Simulation summary

According to PBEsol (partly with r2SCAN force constants) + T-matrix and Boltzmann transport, a magnesium interstitial (Mg_i) in 3C-carborundum (space group F-43m) (charge +2, no free-carrier scattering) (remark: the same calculation in r2SCAN missed its lab check on dopants that give free carriers; the defect's scattering is probably a little low; may not be converged in the phonon mesh) has a critical defect density nc for a 10% loss of lattice thermal conductivity (LTC) at 300 K of 6.7e+18 per cm³ and a critical defect density nc for a 50% loss of lattice thermal conductivity (LTC) at 300 K of 1.2e+20 per cm³.
At the r2SCAN + T-matrix and Boltzmann transport level, platinum substituting for indium (PtIn) in IGZO (space group R3m) (ordered model, charge +1, no free-carrier scattering, averaged over directions) (remark: this method missed its lab check on dopants that give free carriers; the defect's scattering is probably a little low; the real, disordered material conducts heat much less well) shows a critical defect density nc for a 10% loss of lattice thermal conductivity (LTC) at 300 K of 1.2e+20 per cm³.
According to PBEsol (partly with r2SCAN force constants) + T-matrix and Boltzmann transport, silver substituting for gallium (AgGa) in wurtzite gallium mononitride (charge -2, no free-carrier scattering, averaged over directions) (remark: the same calculation in r2SCAN missed its lab check on dopants that give free carriers; the defect's scattering is probably a little low) has a critical defect density nc for a 10% loss of lattice thermal conductivity (LTC) at 300 K of 2.9e+18 per cm³ and a critical defect density nc for a 50% loss of lattice thermal conductivity (LTC) at 300 K of 5.4e+19 per cm³.
According to HSE06 (partly with r2SCAN force constants) + T-matrix and Boltzmann transport, zinc at a substitutional site (ZnC) in cubic diamond (carbon) (charge +1, 3 unpaired electrons, no free-carrier scattering) (remark: the same calculation in r2SCAN missed its lab check on dopants that give free carriers; leaves out scattering by the defect's spin or reorientation; from a small supercell, whose images affect the defect strongly) has a critical defect density nc for a 10% loss of lattice thermal conductivity (LTC) at 300 K of 1.6e+18 per cm³ and a critical defect density nc for a 50% loss of lattice thermal conductivity (LTC) at 300 K of 2.3e+19 per cm³.